Computed values

missing O atom with N added, near the boundary of amorphous HfO₂ on amorphous In₃GaZn₂O₈, 0.1 Å into the amorphous HfO2 from interface 1 by HSE (remark: one site in one model; shallow levels aren't counted; includes a wider rearrangement of the stack; a more oxidized form may be more stable) → stable charge with the Fermi level at the VBM of amorphous In3GaZn2O8 5 e
N_O near the a-Al₂O₃/a-In₃GaZn₂O₈ interface, 2.4 Å into the amorphous In3GaZn2O8 from interface 1 by TASK (remark: one site in one model; shallow levels aren't counted; includes a wider rearrangement of the stack; a more oxidized form may be more stable; its depth differs with its charge) → stable charge with the Fermi level at the VBM of amorphous In3GaZn2O8 5 e, stable charge with the Fermi level at the CBM of amorphous In3GaZn2O8 -1 e